formula	system	method	remark	result	measured
gas-phase reaction Cu(hfac)(PF3) → Cu(hfac) + PF3	hfac: hexafluoroacetylacetonato	PBE0-D3(BJ)	this method missed its lab check	ΔH_diss(298 K) of the bond 142.7 kJ mol⁻¹; ΔS_rxn at 298 K and 1 bar 156 J/(mol K)	-
Si	Pt(Si) defect	HSE06	not converged with the cell's size; spin-orbit coupling matters here, and is left out; less sure for a partly filled d or f shell	(+/0) donor level above the valence band 0.34 eV; (+/0) donor level below the conduction band 0.80 eV; (0/−) acceptor level above the valence band 0.90 eV; (0/−) acceptor level below the conduction band 0.24 eV	Si (Fd-3m): defect level above the valence band = 0.32 eV (for Pt, deep donor), defect level below the conduction band = 0.82 eV (for Pt, donor), defect level above the valence band = 0.87 eV (for Pt, acceptor), defect level below the conduction band = 0.23 eV (for Pt, acceptor -/0, substitutional)
splitting of chemisorbed MoO2Cl into adsorbed MoOCl and an oxygen adatom on Si-terminated MoSi2(112) with the tetragonal structure	-	RPBE//rev-vdW-DF2	the surface itself rearranges; the saddle has no imaginary mode on a rigid slab	forward barrier E_a,fwd, referenced to the adsorbed reactant 0.99 eV	-
the gas-phase dissociative ionization e⁻ + Zn(NCO) → Zn + NCO⁺ + 2 e⁻	-	ωB97M-V//ωB97X-D3(BJ)	not checked against measurements	thermochemical threshold at 0 K 13.55 eV	-
a-HfO2 (6.7 OH/nm²)	reaction O-[C3H9Si]* + HfCp2Me2 → O-Hf(C5H5)2Me* + [C3H9Si]Me (HfCp2Me2 = bis(cyclopentadienyl)dimethylhafnium) at a full inhibitor layer of (dimethylamino)trimethylsilane (bound by SiMe3(NMe2) + H* → SiC3H9* + C2H7N; 2.5 per nm²), less one molecule per cell,, 1.19 nm² cell, gas at 10 Pa	transition-state theory on HSE06-D3(BJ)//r2SCAN+rVV10	not checked against measurements; a higher saddle may lie on the way; an unconfirmed saddle; one patch of a glass that a learned potential made; with estimated vibrations	log10 of the first-order rate constant for reaction of the adsorbed species, in s⁻¹, at 250 °C -21.9	-
isolated system of one neutral zinc atom and one neutral gold atom	lowest electronic state found	scalar-relativistic r2SCAN	-	E_HOMO at R = 0.35 Å -3.73 eV; E_HOMO at R = 0.4 Å -3.73 eV; E_HOMO at R = 0.45 Å -3.77 eV; E_HOMO at R = 0.5 Å -3.29 eV; E_HOMO at R = 0.6 Å -3.16 eV; E_HOMO at R = 0.7 Å -3.63 eV	-
densified a-SiO2	one Xe atom, at one cell's lowest site, centred 2.69 Å from the nearest atom of the undisturbed glass, closest contact Xe to O 3.01 Å	PBE0-D3(BJ) on r2SCAN+rVV10 geometries	not checked against measurements; the glass is a bond-switching model	gas insertion energy E_ins (w.r.t. the free gas, negative for binding) 0.67 eV	-
an adatom of Cl on free-standing monolayer 1T-HfS2	-	HSE06	one charge is never the lowest in HSE06 (negative U); such values missed their lab check	(+/0) donor level above the valence band 1.38 eV; (+/0) donor level below the conduction band 0.80 eV; absolute (+1/0) transition level (vacuum level = 0) -5.68 eV; (0/−) acceptor level above the valence band 0.54 eV; (0/−) acceptor level below the conduction band 1.65 eV; absolute (0/-1) transition level (vacuum level = 0) -6.52 eV	-
RuOBr2⁺ + Br + 2e⁻ channel in electron ionization of gaseous RuOBr3	-	CCSD(T)//ωB97X-D3(BJ)	not checked against measurements; some of this molecule's thresholds have a large triples correction	thermochemical threshold at 0 K 11.20 eV	-
SiO2 on Si0.75Ge0.25(110) strained to Si	Si atom (bonded to 2 Si at 2.33 to 2.34 Å and 1 Ge at 2.35 Å; 0.0 Å from the defect's centre; 0.6 Å into the Si0.75Ge0.25 from the interface) at a Si dangling bond (backed by two Si and one Ge) (charge -1; 0.6 Å into the Si0.75Ge0.25 from the interface) in a stack	HSE06 ΔSCF	atoms' shifts narrowly missed their lab check; one small model of the interface; the frozen core made Si's shifts 12% too large in test molecules	Si 2p core-level shift relative to the same atom in the defect-free structure -1.54 eV	-
amorphous InGaZnO4 of low density (5.53 g/cm³)	In atom (bonded to 6 O; 3.59 Å from the defect) at an O vacancy holding one H (charge +1; as H on metal; the missing O was bonded to 2 In and 1 Zn; nearest metals In at 2.1 Å, In at 2.1 Å, Zn at 2.7 Å, Zn at 3.6 Å and Zn at 3.6 Å)	HSE06 on r2SCAN geometries	such values missed their lab check, which had only other elements; a learned potential made the glass	¹¹⁵In NQCC (C_Q) -170 MHz	-
clean Cu(111)	HfCl4 adsorbed on a full inhibitor layer of 2,2,6,6-tetramethyl-3,5-heptanedione (enol) (bound by Hthd → C11H19O2* + ½ H2; 1.3 per nm²), less one molecule per cell,, 1.48 nm² cell	transition-state theory on rev-vdW-DF2//r2SCAN+rVV10	not checked against measurements; with estimated vibrations	activation energy for molecular desorption from the Arrhenius equation at 250 °C 0.98 eV; log10 of the rate constant for non-dissociative desorption in s⁻¹ at 150 °C 5.2; log10 of the rate constant for non-dissociative desorption in s⁻¹ at 250 °C 7.4; log10 of the rate constant for non-dissociative desorption in s⁻¹ at 350 °C 8.9	-